Calculated properties

Compound & Symmetry & Functional & DOS(E_F) [per eV per atom] \\
\hline
Zr3Zn2 & C2/m & DFT-r2SCAN & 0.61 \\
FeMnVSi & F-43m, #216 & DFT-r2SCAN & 0.065 \\
Cu3Pt2Y & P6/mmm, #191 & DFT-r2SCAN & 0.27 \\
AuPdHf & I4mm, #107 & DFT-r2SCAN & 0.33 \\
HfCuKTeSe2 & P21/m, #11 & r2SCAN+rVV10 & 0.071 \\
V5Sb & Cmmm, #65 & DFT-r2SCAN & 0.73 \\
Ir4WV3 & Pmmm, #47 & DFT-r2SCAN & 0.85 \\
Al8Zn2Cu3 & Cmmm, #65 & DFT-r2SCAN & 0.27 \\
Sc4Au3SrO12 & Im-3, #204 & DFT-r2SCAN & 0.39 \\
SnCaSr2N & P4/mmm, #123 & r2SCAN+rVV10 & 0.57 \\
Sn5AuTe4 & I4/mmm, #139 & r2SCAN+rVV10 & 0.28 \\
Zn8CuMg3 & R3m, #160 & DFT-r2SCAN & 0.22 \\